an MFM capacitor of tetragonal (P4mm) KNbO3 (001) with its Ni-terminated NiAl(001) top and bottom electrodes shorted (thickness 16 cation planes, NbO2 at the lower interface and KO at the upper, CsCl-type NiAl electrodes at the film's in-plane lattice constant, abrupt interfaces, one domain, P↑ pointing at the top interface) was studied in r2SCAN+rVV10 (remark: not checked against measurements; carriers spilled into the film in r2SCAN+rVV10, so barriers and fields reflect a pinned band edge, not the interface), where its polarisation along the film normal at mid-thickness as a proportion of its bulk value equals 95 %. A Cl atom (bonded to Hf; one of 2 alike) of intact adsorbed HfCl4 on clean (10-10) surface of β-Si3N4 (adsorbed at a surface density of 0.76 × 10¹⁴ per cm²) was studied in HSE06 ΔSCF on r2SCAN+rVV10 geometries (remark: its lab check passed, but had no case like this; partly dissociated, with a bond stretched by over 18%; at best metastable, as a reacted form is lower), where its Cl 2p3/2 core-level binding energy (CLBE, from the surface's pre-adsorption vacuum level, aligned to one measured peak) equals 205.12 eV. Within LDA, rocksalt-structured Al0.67Sc0.33N with 8.33% of its cation sites taken by Ca and 8.33% by Si (relaxed lattice parameters and positions (zero stress), one Al24Sc16Si4Ca4N48 SQS, no configurational averaging) (remark: not checked against measurements) is found to have a cell parameter a of 4.237 angstrom. Within HSE06 band edges on the r2SCAN+rVV10 line-up, the short-circuited ZrN(111)/wz-ZnO(0001)/ZrN(111) heterostructure with each electrode terminated by its N plane (8 cation layers, mismatch taken up by straining the rock-salt ZrN, abrupt interfaces, no domain walls) (remark: this method missed its lab check; carriers spilled into the film in r2SCAN+rVV10, so barriers and fields reflect a pinned band edge, not the interface) is found to have an electron barrier height for polarization directed away from the interface of 1.85 eV, a conduction-band offset from the electrode Fermi level (P toward the interface) of 0.41 eV, a hole barrier height for polarization directed away from the interface of 0.71 eV and a depth of the valence-band maximum below the electrode Fermi level (P toward the interface) of 2.15 eV. Within r2SCAN on HSE06 geometries, a Mg–vacancy defect pair (MgGa–VAs) in GaAs (gallium arsenide) (charge +1, spin 1/2, about C3v symmetry, nucleus: As with 4 Ga at 2.45 to 2.46 Å, 6.03 Å from the atom with the most spin, mean of 6 alike) (remark: this charge is never the stable one; not fully relaxed) is found to have a ⁷⁵As NQCC of 10.7 MHz and a N↑ − N↓ in the atom's Voronoi cell of 0.004 electrons. A C–Ta defect pair (CO–TaHf) in monoclinic hafnium oxide (space group No. 14) (charge 0, spin 1/2, on the O site with 4 Hf at a mean 2.20 Å, about C1 symmetry, nucleus: C with 1 Ta at 2.03 Å and 3 Hf at 2.25 to 2.34 Å, part of the defect and with the most spin) was studied in HSE06 (remark: this charge is never the stable one), where its smallest-magnitude principal component of the carbon-13 HFC tensor equals -26.9 MHz, its intermediate-magnitude principal value of the ¹³C hyperfine tensor equals -29.9 MHz, its A(¹³C) principal value (largest in magnitude) equals 144 MHz and its core polarisation term of the ¹³C isotropic HFCC equals -67.9 MHz. Within r2SCAN+rVV10, the band of the bend of OH bonded to Hf and Si (one mode per cell) at the reacting site after the step O-HfCl3* + O → O-HfOCl2* + Cl (earlier: HfCl4 binds at O-H and loses Cl as HCl) on α-cristobalite SiO2(101) with 4.9 single silanols per nm² (1.6 nm² cell) (remark: such values missed their lab check in r2SCAN+rVV10; the product may have lower forms) is found to have a harm. freq. of 1055 1/cm. A Mo atom (in Cl3MoO; bonded to O and 3 Cl, and to O of the surface) of reacted MoOCl4 (split into Cl3MoO (on Ir and O) and Cl (on Ir)) on Ir(111), with a quarter layer of O in fcc hollows (2×2) (coverage 0.98 per nm²) was studied in r2SCAN ΔSCF on r2SCAN+rVV10 geometries (remark: not checked against measurements; other products may be lower; less sure for a transition metal in a compound), where its Mo 3d5/2 CLS after adding the surface's pre-adsorption work function (ref. Mo bonded to O and 4 Cl in MoOCl4 gas) equals -4.41 eV, its initial-state part of the Mo 3d5/2 shift (relative to Mo bonded to O and 4 Cl in gaseous MoOCl4, after adding the adsorbate-free surface's work function) equals -0.78 eV and its final-state (screening) part of the Mo 3d5/2 shift (relative to Mo bonded to O and 4 Cl in gaseous MoOCl4, after adding the adsorbate-free surface's work function) equals -3.63 eV. Co substitution for Al at the coincidence-lattice interface between NiAl(110) and O-terminated α-quartz SiO2(0001) (optimal segregation site, A = 1.74 nm² per solute, coincidence lattice of 15:8 surface meshes, azimuthal rotation 30°, SiO2 strained by 2.9% and 0.8%) was studied in r²SCAN (remark: an idealized interface, with no sites tried inside the SiO2; the partner has distorted), where its shortest Co–Ni interatomic distance involving the solute equals 2.30 angstrom, its shortest Co–Al interatomic distance involving the solute equals 2.68 angstrom, its Bader charge of the cobalt solute equals 0.08 e, its Hirshfeld magnetic moment on the Co solute atom equals 1.90 μ_B and its Voronoi cell volume of the Co solute equals 11.3 Å^3. the homogeneous gas-phase protolytic reaction between SiHCl2OH and H2O producing SiHCl(OH)2 and HCl was studied in transition-state theory with Eckart tunneling on PBE0-D3(BJ)//ωB97X-D3(BJ) (remark: the same calculation in ωB97M-V missed its lab check on rates; part of the path wasn't followed, so the barrier may be higher), where its log10 of the high-pressure-limit rate constant (cm³ molecule⁻¹ s⁻¹) at 100 °C equals -21.5, its log10 of the high-pressure-limit rate constant (cm³ molecule⁻¹ s⁻¹) at 200 °C equals -19.9, its log10 of the high-pressure-limit rate constant (cm³ molecule⁻¹ s⁻¹) at 300 °C equals -18.9 and its log10 of the high-pressure-limit rate constant (cm³ molecule⁻¹ s⁻¹) at 400 °C equals -18.1. The recoil ejection of SiF from the surface of initially bare Si(100), with buckled dimers (p(2×2)), then modified (added HF: 1.7 per nm²) (kick along the outward normal to the group SiF as a whole, which has 3 Si-Si bonds to the surface and whose Si lies 1.50 Å below the highest atom, 1.18 nm² cell at 0 K) was studied in r2SCAN+rVV10 on r2SCAN geometries (remark: the same calculation in r2SCAN missed its lab check on differences between elements' cohesive energies), where its unrelaxed removal energy of neutral SiF (all atoms fixed) equals 6.43 eV. An ordered monolayer of the alcohol C18H38O (R-OH → RO* + ½ H2, R = octadecyl) on bare TiN(100) (4.48 molecules per nm², 2 per cell) was studied in optB88-vdW on rev-vdW-DF2 geometries (remark: not checked against measurements), where its monolayer formation energy per molecule from the uncoated substrate and the vapor (negative values favorable) equals -3.51 eV. an O monovacancy near the interface of SnO(001) capped with amorphous Al2O3 (in SnO, 2.8 Å from interface 2, bonded to 4 Sn atoms) was studied in HSE06+D3(BJ) (remark: one site in one model; this method missed its lab check), where its A_iso(119Sn) of the atom with the highest spin population, q = +1 equals 204.2 MHz. Within rev-vdW-DF2, an adlayer of iPr-amd on Al-terminated Ni2Al3(10-11) (1.93 nm² cell, iPr-amd: N,N'-diisopropylacetamidinate) (remark: a forced packing, past saturation) is found to have a work function for an areal density of 2.6 adsorbates per nm² of 2.96 eV and an average Bader charge per adsorbate at a coverage of 2.6 nm⁻² of -1.25 e. Within LAK on r2SCAN geometries, an In atom (bonded to 4 O at 1.98 to 2.14 Å) in amorphous ternary oxide containing indium and zinc in a mole ratio of 1 to 5 (defect-free quenched configuration #5) (remark: such values missed their lab check, which had only other elements; a learned potential made the glass; the sign means little, as η is near 1) is found to have a QCC C_Q for In-115 of -288 MHz. Within optB88-vdW//rev-vdW-DF2, the reaction CHCHCCHCH* → CHCHCCHC* + H* on Al-terminated NiAl(100) (remark: the same calculation in rev-vdW-DF2 missed its lab check) is found to have an intrinsic activation energy of the surface step, from the adsorbed reactant of 2.13 eV. Within RPBE//rev-vdW-DF2, the reaction Ru(CH3)Cp(CO)2* → Ru(CH2)Cp(CO)2* + H* on Ru(0001) precovered with 7.5 NH per nm² (slab area 1.59 × 10⁻¹⁴ cm² per cell) (remark: the layer has a lower arrangement that the search missed; the reactant is unbound in this method, so this means little) is found to have an intrinsic activation energy of the surface step, from the adsorbed reactant of 1.18 eV. the gas-phase reaction Fe(Me-amd)3 → Fe(Me-amd)2 + Me-amd (Me-amd: N,N'-dimethylacetamidinato) was studied in a collision-limit estimate on ωB97M-V//PBE0-D3(BJ) (remark: not checked against measurements; a ground state's spin is unsure), where its upper limit of log10 k∞ (k∞ in s⁻¹) at 200 °C equals 0.7. Within transition-state theory with Eckart tunneling on CCSD(T)//ωB97X-D3(BJ), the gas-phase oxidative addition of HF to Ru(CO)3 to form RuHF(CO)3 (remark: the same calculation in ωB97M-V missed its lab check on rates; overstated, as the saddle lies below the reactants; may be far slower at low pressure; its basis overbinds saddles with such heavy atoms, so the barrier is probably too low) is found to have a log10 of the high-pressure-limit rate constant (cm³ molecule⁻¹ s⁻¹) at 100 °C of -12.6, a log10 of the high-pressure-limit rate constant (cm³ molecule⁻¹ s⁻¹) at 200 °C of -12.7, a log10 of the high-pressure-limit rate constant (cm³ molecule⁻¹ s⁻¹) at 300 °C of -12.7 and a log10 of the high-pressure-limit rate constant (cm³ molecule⁻¹ s⁻¹) at 400 °C of -12.8. Cl incorporated on the N sublattice (ClN) in AlN (aluminum nitride) (total magnetic moment 1 μB for q = +1 and 0 μB for q = 0, metastable configuration at q = 0) was studied in DD-r2SCAN (remark: such values missed their lab check), where its spectral width of the emission at T = 0 K (h⁺ capture, initial q = 0) equals 0.71 eV. Within rev-vdW-DF2, Co(iPr-dad)2 adsorbed on Co/Si-terminated CoSi(100) precovered with 15.4 Si per nm² (1.56 nm² cell, iPr-dad: 1,4-diisopropyl-1,4-diazabutadiene) (remark: this method missed its lab check on clean surfaces; the surface itself rearranges; an adsorbed state may be short-lived; the layer is metastable; it binds differently on the clean surface) is found to have a change in adsorption energy relative to the clean surface (positive = weaker binding) of -0.16 eV. the step TaI5* + Al* → TaI4* + AlI* on Al-terminated Al3Ta(110) at a pre-existing Al coverage of 17.2 per nm² (slab area 1.4 × 10⁻¹⁴ cm² per cell) was studied in harmonic transition-state theory on RPBE//rev-vdW-DF2 (remark: the surface itself rearranges; close to its periodic image, so may depend on the cell's size; the barrier may be too low, as DFT didn't follow the whole path; a lower minimum lies just before the saddle; DFT didn't follow the whole path; may be too fast, as any rise to the separated fragments isn't counted), where its base-10 logarithm of the per-site forward rate constant in s⁻¹ at 200 °C and unit coverages equals 9.1, its base-10 logarithm of the per-site forward rate constant in s⁻¹ at 300 °C and unit coverages equals 9.7 and its base-10 logarithm of the per-site forward rate constant in s⁻¹ at 400 °C and unit coverages equals 10.2. An O atom (neighbours Ga at 1.83 Å (which has 4 O), In at 1.99 Å (4 O), Zn at 2.04 Å (4 O); 2.85 Å from the defect) at an O vacancy (charge 0; the missing O was bonded to 2 In and 1 Zn; nearest metals In at 1.8 Å, Zn at 2.1 Å, In at 2.5 Å, Ga at 3.1 Å and Ga at 3.6 Å) in low-density non-crystalline InGaZnO4 (mass density 5.24 g/cm³) (1 eV line broadening, absolute energy scale set by the measured peak of ZnO) was studied in r2SCAN with a full core hole (remark: not checked against measurements; a learned potential made the glass), where its σ_peak (O K-edge absorption, 1st of 4 peaks) equals 0.43 Mb, its maximum cross-section σ_max of O K-edge absorption peak 2 of 4 equals 1.03 Mb, its peak absorption cross section σ_peak at the oxygen K edge (3rd peak out of 4) equals 0.61 Mb and its O K-edge XAS intensity at the top of peak 4 of 4 (as a cross section) equals 0.59 Mb. Ir incorporated on the Ti sublattice (IrTi) in antiferrodistortive strontium titanate (total magnetic moment 1 μB for q = 0 and 0 μB for q = -1) was studied in r²SCAN (remark: depends on the cell's size; may include a distortion of the host itself; this method missed its lab check), where its (0/-1) defect level above the top of the valence band equals 1.26 eV and its (0/-1) defect level below the bottom of the conduction band equals 1.04 eV.